We ran RPBE on r²SCAN geometries on Ca migration by the vacancy mechanism in TaSi2 (space group P6222) (on Si's site, paired with a vacancy of Si) (remark: not checked against measurements) and found that its vacancy–solute binding energy, positive for attraction is 1.34 eV.
We ran r²SCAN on vacancy-mediated La diffusion in NiSi (space group Pnma, orthorhombic) (Si-substitutional, in a pair with V_Si, axes chosen so that c > a > b) (remark: not checked against measurements; may not be converged with the cell's size; the host rearranges differently round the pair and the lone vacancy) and found that its vacancy–solute binding energy, positive for attraction is 2.11 eV.